r2SCAN, harmonic gives RhSn [P-62m] a softest optical mode frequency at the Γ point (r2SCAN, negative for an unstable mode) of 92 cm^-1, a r2SCAN maximum zone-center phonon frequency without the nonanalytic correction of 249 cm^-1, a lowest r2SCAN vibrational frequency among modes that double the unit cell (negative for an imaginary mode) of 41 cm^-1, a r2SCAN most negative phonon frequency (0 if no imaginary modes) of 0 cm^-1, an ω_max (r2SCAN) of 273 cm^-1 and a mean vibrational frequency from the r²SCAN functional of 146 cm^-1.

phonons alone in r2SCAN, at 300 K predicts that AgBiLi2Nd [P4/nmm] has a r2SCAN electron mean free path at 300 K of 6.0 nm.